r2SCAN+D3 predicts that A15 V3Ge (space group Pm-3n) has a ΔE$_{f}$ of -0.41 eV/atom. In the lab, it shows a formation enthalpy of -141.2 kJ/mol (cubic, 298 K).